Calculated properties

At the r2SCAN level, the (110) facet of ScNb13N (space group P4/mmm, no. 123) shows a vacuum work function of 4.42 eV. According to r2SCAN, the (001) facet of NbNiOs (space group Pnma, no. 62) (nonmagnetic calculation) has a vacuum work function of 3.70 eV. According to PBEsol, the (010) facet of YZrRu (space group Pnma, no. 62) has a vacuum work function of 3.54 eV. According to r2SCAN, the (510) facet of Sc4ZrAu5 (space group C2/m, no. 12) has a vacuum work function of 3.69 eV. According to r2SCAN, the (320) facet of Si12C13P (space group I-4, no. 82) has a vacuum work function of 4.75 eV. According to r2SCAN, the (110) surface of TiMoGeSi3 (space group P4mm) has a vacuum work function of 4.13 eV. According to r2SCAN, the (011) facet of SrAuAl4 (space group Cmcm, no. 63) has a vacuum work function of 3.36 eV. According to r2SCAN, the (110) facet of MoTc4Si3 (space group I4/mcm, no. 140) has a vacuum work function of 4.84 eV.